KLuCoO₃ (potassium lutetium cobalt oxide) (Cmcm) by r2SCAN+U -> mean net atomic charge of K from Bader analysis 0.86 e, mean net atomic charge of Lu from Bader analysis 2.14 e, mean net atomic charge of Co from Bader analysis 1.16 e, mean net atomic charge of O from Bader analysis -1.39 e